Formula, Symmetry, Case, Functional, Result
BaSrZn2, "R3m, rhombohedral", -, r2SCAN meta-GGA, average DOS within approximately ±0.2 eV of the Fermi level 0.893 states/eV per atom; average electron speed at the Fermi level 2.856 10⁵ m/s; arithmetic mean of the Voigt and Reuss shear moduli 6.29 GPa; VRH Young's modulus 16.72 GPa; elastic stiffness constant C11 36.89 GPa; elastic stiffness constant C12 15.85 GPa
GeSi7, "R-3m, rhombohedral", "+2.4% biaxial strain in the (0001) plane, other dimensions held", HSE06 hybrid DFT, average DOS within approximately ±0.2 eV of the Fermi level 0.385 states/eV per atom; strain energy 13.23 meV atom⁻¹; average in-plane stress (σxx + σyy)/2 (tensile > 0) 3.769 GPa